Simulation summary

Task: estimate the r²SCAN result for the (100) surface of In6PSb5 (C2) (13.6 Å film).
Answer: ionization energy 4.8 eV

Task: estimate the r²SCAN+rVV10 result for Mo substituting for Co (Mo_Co) in cobalt zirconium silicide (Co2ZrSi2) (#139) (1 in 10).
Answer: DOS near EF (about ±0.4 eV) 0.592 states/eV per atom